Q: What does r2SCAN give for monoclinic BiCuO2 [P2_1/m]?
A: The volume is 16 Å³/atom.

Task: estimate the r2SCAN result for hexagonal CrN2 [P6_3/mmc].
Answer: density 5.69 g/cm³, energy above competing phases 235 meV/atom and cohesive energy 4.70 eV/atom